U3Mn2FeGe3 (Imm2)
functional: r2SCAN
remark: the magnetic order is undecided
net magnetic moment μ: 0.30 Bohr magnetons per atom

orthorhombic HgBO2 (Cmce)
functional: r2SCAN+rVV10
volumetric mass density: 7.75 g/cm3
atomization energy per atom: 4.92 eV per atom

monoclinic RaSrAt4 (P21/m)
functional: r2SCAN+rVV10
volumetric mass density: 7.09 g/cm3
energy above the lowest-energy combination of other phases: 19 meV per atom

KPdCl3 (Pnma)
functional: r2SCAN
formation energy per atom: -1.31 eV per atom

trigonal NaGa3O2F6 (P-3m1)
functional: r2SCAN0
average volume per atom: 12.3 A^3/atom

orthorhombic LiCa2Ga (Amm2)
functional: r2SCAN
volumetric mass density: 2.34 g/cm3
energy above the lowest-energy combination of other phases: 68 meV per atom
atomization energy per atom: 2.39 eV per atom
D(EF): 0.72 per eV per atom

monoclinic LiBeF3 (P21/c)
functional: the Bethe-Salpeter equation (on r2SCAN's bands)
lowest singlet exciton binding energy from the Bethe–Salpeter equation: 1.916 eV
first bright exciton energy above S1: 43 meV
energy difference ΔE between the first non-dark singlet state and the lowest singlet state: 43 meV
total oscillator strength of the lowest bright exciton: 1.26 per nm³
lowest bright exciton oscillator strength for optimally polarised light: 3.8 per nm³
E(S1) − E(T1): 163.0 meV

monoclinic Mg3TiCo4Ge4 (Pm)
functional: r2SCAN
largest local moment: 0.87 Bohr magnetons
net magnetization: 0.00 T
absolute value of the spin polarization at EF: 0.0 %

monoclinic CaMnSi2O6 (C2)
functional: r2SCAN
net magnetic moment μ: 0.00 Bohr magnetons per atom

monoclinic MnO(OH) (Cm)
functional: r2SCAN+U
net magnetic moment μ: 0.00 Bohr magnetons per atom

hexagonal Sm3Mg3Ag2In (P-62m)
functional: PBE
bulk modulus B0: 51 GPa

CsLaCu2Se4 (Pc)
functional: r2SCAN+rVV10
average volume per atom: 25.2 A^3/atom

triclinic RbCrI3 (P-1)
functional: r2SCAN+rVV10
largest local moment: 3.68 Bohr magnetons
net magnetization: 0.00 T
energy by which FM order is favored over the best competing order: -5.2 meV per magnetic atom

cubic MnSe (Pa-3)
functional: r2SCAN
largest local moment: 4.24 Bohr magnetons
net magnetization: 0.00 T
energy by which FM order is favored over the best competing order: -129 meV per magnetic atom

tetragonal Na11O4N (I4/m)
functional: r2SCAN
average volume per atom: 13.9 A^3/atom

monoclinic Na2NiIO6 (C2)
functional: r2SCAN+U
remark: the magnetic order is undecided
largest local moment: 1.04 Bohr magnetons
net magnetization: 0.10 T
energy by which FM order is favored over the best competing order: 0.0 meV per magnetic atom